Simulation summary

ZrBr3 (P63/mcm), (10-10) surface / r2SCAN / adsorption energy of the undissociated H2O molecule with the r²SCAN meta-GGA -0.12 eV
rhombohedral Zr3C2Sb2(0001) slab (R-3m) / r2SCAN / adsorption energy of the undissociated H2O molecule with the r²SCAN meta-GGA -0.11 eV
monoclinic Hf8C3N4(001) slab (C2/m) / r2SCAN / adsorption energy of the undissociated H2O molecule with the r²SCAN meta-GGA -0.79 eV
cubic Sn2Ni20VB6(111) slab (Fm-3m) / r2SCAN / adsorption energy of the undissociated H2O molecule with the r²SCAN meta-GGA -0.64 eV
orthorhombic Al3Ga2ZnIr6(100) slab (Immm) / r2SCAN / adsorption energy of the undissociated H2O molecule with the r²SCAN meta-GGA -0.55 eV
tetragonal AuRuTa2(001) slab (P4/nmm) / r2SCAN / adsorption energy of the undissociated H2O molecule with the r²SCAN meta-GGA -0.24 eV
tetragonal Ga3Mn2(121) slab (P4/m) / r2SCAN / adsorption energy of the undissociated H2O molecule with the r²SCAN meta-GGA -0.44 eV
trigonal Ti3N4 (trititanium tetranitride) (P-3m1), (0001)-oriented surface / r2SCAN / adsorption energy of the undissociated H2O molecule with the r²SCAN meta-GGA -0.13 eV
rhombohedral Hf4N5(0001) slab (R-3m) / r2SCAN / adsorption energy of the undissociated H2O molecule with the r²SCAN meta-GGA -0.53 eV
monoclinic Ni7Ge3(001) slab (C2/c) / r2SCAN / adsorption energy of the undissociated H2O molecule with the r²SCAN meta-GGA -0.51 eV
Ni2Pt9CuZn3Al (Pmmm), (011) surface / r2SCAN / adsorption energy of the undissociated H2O molecule with the r²SCAN meta-GGA -0.62 eV
rhombohedral Ga3ZnIrRu3(11-20) slab (R-3m) / r2SCAN / adsorption energy of the undissociated H2O molecule with the r²SCAN meta-GGA -0.51 eV